With r2SCAN+rVV10, we obtain for the (100) surface of Mg4TeSe2S in P-4m2 (ending in Mg2TeS over Mg2Se2, from the bulk band edges) an ionization potential (IP) of 5.91 eV.
Calculations on hydrogen at an interstitial site in ScSbSe3 in P21/m (in the growth that favours it most) with r2SCAN+rVV10 with HSE06 band edges yield a formation energy (charge +1, Fermi level at VBM) of 1.26 eV and a formation energy (charge -1, Fermi level at VBM) of 2.23 eV.
With r2SCAN+rVV10, we obtain for a neutral missing tellurium atom in copper germanium telluride (Cu2GeTe3) in Imm2 (site 2b at 0 0.5 0.24, Te-rich) a formation energy of the unrelaxed defect of 2.56 eV and a total moment difference (final − initial) of 0.0 μ_B.
With HSE06 hybrid DFT, we obtain for a cobalt substitutional on magnesium in antiperovskite Mg3BiN a (0/-1) level relative to the valence band maximum of 0.90 eV and a (0/-1) level's depth below the conduction band minimum of 0.36 eV.
Calculations on a neutral O vacancy in wolframite InTaO4 in P2/c (site 4g at 0.29 0.4 0.06, O-rich) with r2SCAN meta-GGA yield a formation enthalpy of 5.11 eV.
With r2SCAN+rVV10, we obtain for the (100) InSb3S6 surface in P21/m (Sb-terminated, with S beneath, from the bulk band edges) an electron affinity of 3.83 eV.
Calculations on the (11-21) CrPdP surface in P-62m (terminated by 2 P, with 2 Cr beneath) with r2SCAN meta-GGA yield a vacuum work function of 4.68 eV.
Calculations on the (10-10) 10H-zinc sulfide surface (Zn3S3-terminated, with Zn4S4 beneath, from the bulk band edges) with HSE06 hybrid DFT yield an ionization potential (IP) of 6.96 eV. When ZnS (phase not stated) is measured, the ionisation energy is 7.5 eV.
With r2SCAN+rVV10 with HSE06 band edges, we obtain for antimony on the silicon site in chalcopyrite CdSiSb2 (remark: further charges may be stable) a 0–0 transition energy for hole capture starting from charge state -1 of 0.72 eV and a Franck–Condon relaxation energy on hole trapping by the -1 charge state of 0.69 eV.
Calculations on a tungsten substitutional on niobium in barium zinc niobate (Ba3ZnNb2O9) in P-3m1 with r2SCAN with HSE06 band edges (remark: further charges may be stable) yield a no. of unpaired electrons for defect charge +1 of 0.00 and a no. of unpaired electrons for defect charge 0 of 1.
Calculations on La2Zn2O5 in Pnma with r2SCAN meta-GGA yield a cell volume per atom of 13.9 A^3/atom.
With HSE06 hybrid DFT, we obtain for a missing aluminum atom neighboring a sulfur substitutional on nitrogen in wurtzite aluminum nitride in P63mc (remark: S_N–v_Al can rearrange into a lower defect) a (+1/0) level relative to the valence band maximum of 1.58 eV, a (+1/0) level's depth below the conduction band minimum of 4.01 eV, a (0/-1) level relative to the valence band maximum of 2.02 eV, a (0/-1) level's depth below the conduction band minimum of 3.57 eV, a (-1/-2) level relative to the valence band maximum of 2.49 eV and a (-1/-2) level's depth below the conduction band minimum of 3.11 eV.